Simulation summary

one adsorbed Pd atom on an Ta(110) substrate by r²SCAN+rVV10 => distance to the nearest Ta atom (at its lowest site) 2.56 Å, height above the clean surface's outermost atom (at its lowest site) 1.90 Å, Bader charge (at its lowest site) -0.80 e, magnitude of its Hirshfeld spin moment (at its lowest site) 0.00 μB